DFT results

rhombohedral BaSrTlInI6 in R3 was studied in SevenNet-l3i5 (machine-learned potential), where its modulus of rigidity (Hill average) equals 2.17 GPa, its Young's modulus E in the Hill approximation equals 6.12 GPa, its elastic constant C11 equals 15.08 GPa, its elastic constant C12 equals 11.38 GPa, its elastic constant C13 equals 9.96 GPa and its elastic constant C33 equals 11.16 GPa.
Y8GaSe4S3 in R-3m was studied in PET-OMAD-S (machine-learned potential), where its modulus of rigidity (Hill average) equals 38.82 GPa, its Young's modulus E in the Hill approximation equals 101.1 GPa, its elastic constant C11 equals 132.7 GPa, its elastic constant C12 equals 47.32 GPa, its elastic constant C13 equals 72.22 GPa and its elastic constant C33 equals 120.1 GPa.
Ni6TiSi3Ge in Amm2 was studied in MACE-MPA-0 (machine-learned potential), where its modulus of rigidity (Hill average) equals 64.14 GPa, its Young's modulus E in the Hill approximation equals 170.3 GPa, its ω_max(Γ) of the simulation cell equals 390.1 cm^-1, its enthalpy of mixing ΔH_mix from the P-6m2 end members Ni6TiGe4 and Ni6TiSi4 equals -9.693 meV/atom, its νH equals 0.328 and its longitudinal sound speed in the polycrystalline material equals 6.044 km s⁻¹.
V8Ni in I4/mmm was studied in MACE-MPA-0 (machine-learned potential), where its modulus of rigidity (Hill average) equals 49.48 GPa, its Young's modulus E in the Hill approximation equals 136.8 GPa, its elastic constant C11 equals 269.1 GPa, its elastic constant C12 equals 152.8 GPa, its elastic constant C13 equals 154.6 GPa and its elastic constant C33 equals 275.2 GPa.
V9Te5Se3 in P1 was studied in MACE-MPA-0 (machine-learned potential), where its modulus of rigidity (Hill average) equals 29.84 GPa, its Young's modulus E in the Hill approximation equals 75.13 GPa, its ω_max(Γ) of the simulation cell equals 216.0 cm^-1, its νH equals 0.259, its longitudinal sound speed in the polycrystalline material equals 3.737 km s⁻¹ and its aggregate shear-wave velocity VS equals 2.132 km s⁻¹.
tetragonal Co4CuNi3P4 in I-42m was studied in PET-OMat-S (machine-learned potential), where its modulus of rigidity (Hill average) equals 61.87 GPa, its Young's modulus E in the Hill approximation equals 167.9 GPa, its ω_max(Γ) of the simulation cell equals 473.4 cm^-1, its enthalpy of mixing ΔH_mix from the P4/nmm end members CoNiP and CoCuP equals -1.396 meV/atom, its νH equals 0.357 and its longitudinal sound speed in the polycrystalline material equals 6.090 km s⁻¹.
Within MACE-MPA-0 (machine-learned potential), tetragonal TiMoCu in P4/nmm is found to have a modulus of rigidity (Hill average) of 66.27 GPa, a Young's modulus E in the Hill approximation of 176.1 GPa, an elastic constant C11 of 283.1 GPa, an elastic constant C12 of 111.2 GPa, an elastic constant C13 of 108.6 GPa and an elastic constant C33 of 320.2 GPa.
Within SevenNet-l3i5 (machine-learned potential), Pt3ZnPbSb in Amm2 is found to have a modulus of rigidity (Hill average) of 22.06 GPa, a Young's modulus E in the Hill approximation of 61.29 GPa, an ω_max(Γ) of the simulation cell of 188.2 cm^-1, an enthalpy of mixing ΔH_mix from the Cmcm end members Pt3ZnSb2 and Pt3ZnPb2 of 17.97 meV/atom, a νH of 0.389 and a longitudinal sound speed in the polycrystalline material of 3.042 km s⁻¹.